Compound & Space group & Method & Lowest zone-center optical phonon frequency (negative if imaginary) [cm⁻¹] \\
\hline
tetragonal CuMo$_{2}$Ti$_{3}$ & P4/mmm & DFT (PBEsol) & 73.10 \\
cubic MoTa$_{4}$Ti & F$\bar{4}$3m & PET-OMat-S (machine-learned potential) & 75.56 \\